{"formula": "α-AgGaO2", "sg": "R-3m", "xc": "PET-OMAD-S+D3(BJ) (machine-learned potential)", "orientation-averaged phonon thermal conductivity at 300 K [W/mK]": 24.36, "lattice thermal conductivity κ⊥ (normal to c) at 300 K [W/mK]": 21.68, "c-axis component of the lattice thermal conductivity tensor at 300 K [W/mK]": 29.72, "average κL at 300 K (isotopically pure) [W/mK]": 24.73}
{"formula": "wurtzite ZnS", "sg": "P63mc", "case": "+6.75% shear strain between [0001] and [11-20]", "xc": "r²SCAN", "orientation-averaged phonon thermal conductivity at 300 K [W/mK]": 30.62, "lattice thermal conductivity κ⊥ (normal to c) at 300 K [W/mK]": 30.72, "c-axis component of the lattice thermal conductivity tensor at 300 K [W/mK]": 30.41, "average κL at 300 K (isotopically pure) [W/mK]": 33.38, "experimental value": "ZnS (cubic, F-43m): thermal conductivity = 27 W/(m K) (single crystal, undoped); unstrained ZnS (cubic, F-43m): thermal conductivity = 0.27 W/(cm K) (300 K); unstrained ZnS (wurtzite, P63mc): thermal conductivity = 27 W/(m K) (in the basal plane)"}
{"formula": "Mg4ZnO5", "sg": "I4/mmm", "case": "at 12 GPa", "xc": "r²SCAN", "orientation-averaged phonon thermal conductivity at 300 K [W/mK]": 36.78, "lattice thermal conductivity κ⊥ (normal to c) at 300 K [W/mK]": 41.63, "average κL at 300 K (isotopically pure) [W/mK]": 39.71}
{"formula": "Al2Se2Te", "sg": "I41md", "case": "at 8 GPa", "xc": "PET-OMat-S (machine-learned potential)", "orientation-averaged phonon thermal conductivity at 300 K [W/mK]": 2.728, "lattice thermal conductivity κ⊥ (normal to c) at 300 K [W/mK]": 2.759, "c-axis component of the lattice thermal conductivity tensor at 300 K [W/mK]": 2.667, "average κL at 300 K (isotopically pure) [W/mK]": 2.778}
{"formula": "Si", "sg": "C2/m", "case": "-1% uniaxial strain along [100]", "xc": "PET-OMat-S (machine-learned potential)", "orientation-averaged phonon thermal conductivity at 300 K [W/mK]": 57.51, "average κL at 300 K (isotopically pure) [W/mK]": 59.58, "experimental value": "unstrained Si (diamond, Fd-3m): thermal conductivity = 1.57 W/(cm K)"}
{"formula": "Al5P4As", "sg": "Imm2", "case": "at 4 GPa", "xc": "PET-MAD-S 1.6 (machine-learned potential)", "orientation-averaged phonon thermal conductivity at 300 K [W/mK]": 57.48, "average κL at 300 K (isotopically pure) [W/mK]": 57.48}
{"formula": "Cd2HgZnSe4", "sg": "R3m", "xc": "r²SCAN", "remark": "doubtful", "orientation-averaged phonon thermal conductivity at 300 K [W/mK]": 1.493, "c-axis component of the lattice thermal conductivity tensor at 300 K [W/mK]": 0.933, "average κL at 300 K (isotopically pure) [W/mK]": 1.509}
{"formula": "Cd6Se5S", "sg": "P31m", "xc": "PET-OMat-S+D3(BJ) (machine-learned potential)", "orientation-averaged phonon thermal conductivity at 300 K [W/mK]": 5.385, "lattice thermal conductivity κ⊥ (normal to c) at 300 K [W/mK]": 5.084, "c-axis component of the lattice thermal conductivity tensor at 300 K [W/mK]": 5.987, "average κL at 300 K (isotopically pure) [W/mK]": 5.534}
{"formula": "BaAl2Ge2O8", "sg": "P-3", "xc": "r²SCAN", "remark": "doubtful: two programs disagree under PBEsol", "orientation-averaged phonon thermal conductivity at 300 K [W/mK]": 3.279, "lattice thermal conductivity κ⊥ (normal to c) at 300 K [W/mK]": 3.778, "c-axis component of the lattice thermal conductivity tensor at 300 K [W/mK]": 2.281, "average κL at 300 K (isotopically pure) [W/mK]": 3.292}
{"formula": "1T-HfS2", "sg": "P-3m1", "xc": "PET-OMat-S+D3(BJ) (machine-learned potential)", "orientation-averaged phonon thermal conductivity at 300 K [W/mK]": 11.17, "lattice thermal conductivity κ⊥ (normal to c) at 300 K [W/mK]": 15.26, "c-axis component of the lattice thermal conductivity tensor at 300 K [W/mK]": 3.003, "average κL at 300 K (isotopically pure) [W/mK]": 11.25}
{"formula": "wurtzite SiGe", "sg": "P63mc", "xc": "PET-MAD-S 1.6 (machine-learned potential)", "orientation-averaged phonon thermal conductivity at 300 K [W/mK]": 139.4, "lattice thermal conductivity κ⊥ (normal to c) at 300 K [W/mK]": 141.3, "c-axis component of the lattice thermal conductivity tensor at 300 K [W/mK]": 135.7, "average κL at 300 K (isotopically pure) [W/mK]": 201.0}
{"formula": "AgAlSe2", "sg": "P-4m2", "case": "-1.5% biaxial strain in the (001) plane", "xc": "PET-OMAD-S (machine-learned potential)", "orientation-averaged phonon thermal conductivity at 300 K [W/mK]": 1.505, "lattice thermal conductivity κ⊥ (normal to c) at 300 K [W/mK]": 1.737, "c-axis component of the lattice thermal conductivity tensor at 300 K [W/mK]": 1.040, "average κL at 300 K (isotopically pure) [W/mK]": 1.512}